Simulation summary

Sr2CN2H2 (P-3m1); HSE06; mean electron mass 0.83 electron masses
CdMg2Zn2SeTe4 (Cm); optPBE-vdW; mean electron mass 0.13 electron masses
LiZn2AlSe4 (I-4); HSE06; mean electron mass 0.19 electron masses
Pb3Cd2Se5 (R-3m), uniaxially strained by +2% along [11-20]; r2SCAN; mean electron mass 0.19 electron masses
B2SbAs (P-4m2); LDA; mean electron mass 0.32 electron masses
Lu2Si2O7 (Fd-3m); optPBE-vdW; mean electron mass 1.21 electron masses
TiSOCl6 (P-1); r2SCAN+D3(BJ) (remark: doubtful); mean electron mass 3.12 electron masses
SrLu2HfO6 (R-3); PBEsol; mean electron mass 0.43 electron masses
Al6Se5S (P3m1), at 2 GPa; PBEsol+D3(BJ); mean electron mass 0.41 electron masses
TiSiO4 (Cmmm); PBEsol; mean electron mass 0.82 electron masses
SnSi4O9 (C2); PBEsol (remark: doubtful); mean electron mass 1.54 electron masses
Xe (P63/mmc); r2SCAN+D3(BJ)-ATM+SOC; mean electron mass 0.40 electron masses
strontium metaniobate (P-31m), at 7.5 gigapascals; GLLB-SC; mean electron mass 1.87 electron masses
disodium disulfide (Cmce); HSE06; mean electron mass 0.62 electron masses
InGaS3 (Cmc21), biaxially strained by -1.2% in the (010) plane; PBEsol+D3; mean electron mass 0.21 electron masses
MgZn7O8 (Cm), -0.8% biaxial strain in the (100) plane; PBEsol; mean electron mass 0.17 electron masses
M-type lutetium orthotantalate; PBEsol; mean electron mass 1.52 electron masses
MgZnC (P-43m); r2SCAN; mean electron mass 0.61 electron masses
chalcopyrite cadmium tin diphosphide (I-42d), biaxially strained by -2% in the (100) plane; PBEsol; mean electron mass 0.04 electron masses [measured: unstrained CdSnP2 (I-42d): electron mass 0.035 m_e (density-of-states)]
HgCd3Zn4Te8 (R3m), +2.4% shear strain between [0001] and [1-100]; PBEsol; mean electron mass 0.05 electron masses
AuCuBi2O2Se2 (P-4m2); LAK; mean electron mass 0.21 electron masses
C7H8S (P21); r2SCAN+D4; mean electron mass 1.43 electron masses
PbSn5Te6 (C2/m); HSE06 (remark: doubtful); mean electron mass 0.12 electron masses
Hf2Zr2S7Se (P3m1), uniaxially strained by +1% along [0001]; mTASK; mean electron mass 0.71 electron masses